crystal  space group  system  method  remark  result  observed
Ti-Mn-Co compound Ti4MnCo5  P4/mmm  (110) surface plane, 4.2 Å thick layer  DFT (r2SCAN)  doubtful  specific surface energy 2.3 J m-2  -
TiTaSi  -  (100) film, about 11 Å thick (on the ordered crystal's own axes)  DFT (r2SCAN)  -  D(E) averaged from about 0.2 eV below to about 0.2 eV above EF 0.768 states/eV per atom  -
fcc Zr  -  neutral Zr interstitial, 27-atom supercell, referenced to the pure elements  DFT (LDA)  doubtful: it includes the strain energy of another functional's geometry  ΔEf 2.8 eV  -
Hf-Cu-Ga compound Hf2CuGa2  P4/mbm  (100) surface plane, 12.7 Å thick layer  DFT (r2SCAN)  -  average distance from each atom to its closest neighbor 2.598 Å; slab thickness d between the centres of the outermost atoms 12.22 Å; minimum atomic pair distance r_min 2.408 Å  -
Co-Ni-Cu compound CoNiCu3  I4mm  (110) surface plane, 7.0 Å thick layer  r2SCAN+rVV10  -  D(E) averaged from about 0.2 eV below to about 0.2 eV above EF 0.625 states/eV per atom; spin polarisation of the electronic states near the Fermi level -57.50 %; largest atomic spin magnetic moment 2.074 Bohr magnetons  -
sodium lithium zinc oxide (NaLiZnO2)  C2/m  (100) surface plane, 15.8 Å thick layer  DFT (LDA)  doubtful: it includes the strain energy of another functional's geometry  specific surface energy 0.6 J m-2  -
La2SiO5  P21/c  Ti substituting for La (8-fold site), 1 in 8  r2SCAN+D3(BJ)-ATM  doubtful  calculated maximum bandgap in the neighbourhood of the Fermi energy 2.572 eV  La2SiO5 (P21/c): optical gap = 4.94 eV (undoped, indirect Tauc plot, diffuse reflectance)
Br2 Ca3 O4 Si1(110)  P-1  8.8 Å thick layer  DFT-PBEsol  -  calculated band gap Eg 3.7 eV  -
lanthanum gold arsenide (LaAuAs)  -  (11-20) slab, ca. 9 Å thick, in the ordered crystal's own setting, outermost Au sites occupied by Ni  WC  -  WF 2.8 eV  -
AuSbTe  C2/c  (110) surface, 12.6 Å film  hybrid DFT (HSE06)  -  calculated Eg^dir 0.758 eV  -
Al3 As5 Ga2 In1 P1  Cm  -  DFT (r2SCAN)  -  hole conductivity effective mass (directional harmonic mean) 0.217 m_0; alloy formation enthalpy from the Cm parent compounds InAl5PAs5 and InGa5PAs5 2.644 meV/atom  -
Sr-Cu-Sn compound Sr3Cu2Sn7  P2/m  neutral Sn monovacancy (site 3 of 4), 24-atom supercell, referenced to the pure elements  optB88-vdW  doubtful: it includes the strain energy of another functional's geometry  ΔEf 0.6 eV  -
Y-Pd-Zn compound YPd4Zn8  C2/m  Zn-site Cd (12-fold site), 1/16 substitution  DFT (r2SCAN)  -  lattice parameter along the a axis 10.31 Å; b lattice parameter 8.696 Å; c lattice constant 5.430 Å; mean dopant–neighbour distance over the 12 closest atoms 2.893 Å; relative change in volume per atom 1.794 %  -
Ti-W-Ni-Cu compound TiWNiCu  P4mm  -  PBEsol+DMFT  -  maximum long-time d-shell magnetic moment in the paramagnetic phase 0.279 Bohr magnetons; max. d-shell μ_inst 1.672 Bohr magnetons  -
CuBiO3  P21/c  -  r2SCAN+D3(BJ)-ATM  -  calculated band gap Eg 0.7 eV  -
Ta-W-Mn compound Ta2WMn  P4/mmm  (110) surface plane, 8.8 Å thick layer  DFT-PBEsol  -  average distance from each atom to its closest neighbor 2.600 Å; slab thickness d between the centres of the outermost atoms 6.601 Å; minimum atomic pair distance r_min 2.490 Å  -
Ir3Si  I4/mcm  (101) surface, 10.9 Å film  hybrid DFT (HSE06)  doubtful: it includes the strain energy of another functional's geometry  specific surface energy 2.6 J m-2  -
Hf2 S4 Te2 V1  -  neutral vanadium on the Te site in a sheet, periodic cell with 27 atoms  DFT (r2SCAN)  doubtful  WF 5.1 eV  -
cobalt selenide (Co2Se3)  -  (0001) slab, ~10 Å thick, outermost Co replaced by Cr  DFT-PBEsol  doubtful: a label or description may not fit the structure that was computed  largest atomic spin magnetic moment 2.522 Bohr magnetons  -
zirconium copper arsenide (Zr6CuAs2)  P-62m  (10-10) surface plane, 6.4 Å thick layer  r2SCAN+SOC  -  D(E) averaged from about 0.2 eV below to about 0.2 eV above EF 1.385 states/eV per atom  -
Pb4 S3 Te1  Amm2  neutral Te monovacancy, 32-atom supercell, referenced to the pure elements  hybrid DFT (HSE06)  doubtful: it includes the strain energy of another functional's geometry  ΔEf 2.0 eV  -
Ga4AlP4As  I-4m2  neutral Al-on-As antisite, 50-atom cell, from the pure elements  MACE-MPA-0 (machine-learned potential)  -  ΔEf 1.7 eV  -
Ga5AlN4P2  R3  Fe substituting for Ga (next to 4 N), 1 in 10  hybrid DFT (HSE06)  -  calculated maximum bandgap in the neighbourhood of the Fermi energy 1.508 eV; calculated E_gap (HOMO-LUMO) 1.508 eV; total magnetic moment per cell 5 Bohr magnetons; largest atomic spin magnetic moment 4.045 Bohr magnetons  -
lanthanum platinum germanide (LaPtGe3)  P2/m  (100) surface plane, 12.7 Å thick layer  rev-vdW-DF2  -  WF 3.9 eV  -